Calculated properties

## gaseous IrCp(thf), name: (cyclopentadienyl)(tetrahydrofuran)iridium
ωB97X-D3(BJ) results
remark: a ground state's spin is unsure
shortest center-to-ligand Ir-C distance: 2.149 Å
longest center-to-ligand Ir–C distance: 2.324 Å
interatomic distance d(Ir-O): 2.126 Å
θ(Cp-Ir-O): 146 deg